DFT results

When TlPrTe₂ [R3̄m, #166] is calculated with r2SCAN+rVV10, the density ρ is 6.86 g/cm^3 and the energy above the convex hull of competing phases is -23 meV atom⁻¹. Measurements on it find a density of 6.76 g/cm³ (α-NaFeO2 type, X-ray density).
We ran r2SCAN+rVV10 on cubic BaPbO₃ and found that its density ρ is 8.34 g/cm^3, its energy above the convex hull of competing phases is 19 meV atom⁻¹, its E_coh is 4.75 eV atom⁻¹ and its density of states at the Fermi level is 0.09 per eV per atom. In experiments on it, the density is 8.3 g/cm³ (perovskite).
When In17NbSe27 [P1] is calculated with r2SCAN meta-GGA, the density ρ is 5.67 g/cm^3, the energy above the convex hull of competing phases is 44 meV atom⁻¹, the E_coh is 3.23 eV atom⁻¹ and the density of states at the Fermi level is 0.08 per eV per atom.
When In₃AsSe₆ [P1̄, #2] is calculated with r2SCAN+rVV10, the density ρ is 5.44 g/cm^3, the energy above the convex hull of competing phases is 35 meV atom⁻¹ and the E_coh is 3.23 eV atom⁻¹.
When Y₂MnCo₂ [Cmce, #64] is calculated with r2SCAN meta-GGA, the density ρ is 6.11 g/cm^3, the energy above the convex hull of competing phases is 75 meV atom⁻¹, the E_coh is 4.24 eV atom⁻¹ and the density of states at the Fermi level is 0.70 per eV per atom.
We ran r2SCAN meta-GGA on Cs8Cd7In8CrF48 [P1] and found that its density ρ is 4.81 g/cm^3, its energy above the convex hull of competing phases is 16 meV atom⁻¹ and its E_coh is 3.88 eV atom⁻¹.
We ran HSE06 hybrid DFT on Be₁₅PbGe₁₆P₃₂ [P4̄, #81] and found that its density ρ is 3.63 g/cm^3 and its energy above the convex hull of competing phases is 48 meV atom⁻¹.
When Sc₁₂Co₅In [Immm, #71] is calculated with r2SCAN meta-GGA, the density ρ is 4.49 g/cm^3, the energy above the convex hull of competing phases is 6 meV atom⁻¹, the E_coh is 4.37 eV atom⁻¹ and the density of states at the Fermi level is 0.60 per eV per atom.
We ran DFT (PBEsol) on Y7SbS5 [Cmcm] and found that its density ρ is 5.21 g/cm^3, its energy above the convex hull of competing phases is 10 meV atom⁻¹ and its density of states at the Fermi level is 0.64 per eV per atom.
We ran r2SCAN meta-GGA on bixbyite-type Zr₂ON₂ [Ibca, #73] and found that its density ρ is 5.77 g/cm^3, its energy above the convex hull of competing phases is 11 meV atom⁻¹ and its E_coh is 7.15 eV atom⁻¹.
When Zn5Se4S [I-4] is calculated with r2SCAN meta-GGA, the density ρ is 5.08 g/cm^3, the energy above the convex hull of competing phases is 4 meV atom⁻¹ and the E_coh is 2.91 eV atom⁻¹.
When Ti₂W [P3̄m1, #164] is calculated with DFT (PBEsol), the density ρ is 9.76 g/cm^3, the energy above the convex hull of competing phases is 34 meV atom⁻¹ and the density of states at the Fermi level is 1.44 per eV per atom.
When Cu12As4S13 [I-43m] is calculated with r2SCAN+rVV10, the density ρ is 4.78 g/cm^3, the E_coh is 3.80 eV atom⁻¹ and the density of states at the Fermi level is 0.594 per eV per atom. In the lab, it shows a density of 4.642 g/cm³ (tetrahedrite, 298 K, X-ray diffraction).
When ScZr2Sb [P42/mmc] is calculated with DFT (PBEsol), the density ρ is 6.78 g/cm^3, the energy above the convex hull of competing phases is 114 meV atom⁻¹ and the density of states at the Fermi level is 1.02 per eV per atom.
When Cu₂MnSiSe₄ [Pmn2₁, #31] is calculated with r2SCAN+rVV10, the density ρ is 5.10 g/cm^3, the energy above the convex hull of competing phases is 7 meV atom⁻¹ and the E_coh is 3.91 eV atom⁻¹.
We ran r2SCAN meta-GGA on CuIn₅Se₄S₄ [F4̄3m, #216] and found that its density ρ is 5.41 g/cm^3, its energy above the convex hull of competing phases is 20 meV atom⁻¹ and its E_coh is 3.37 eV atom⁻¹.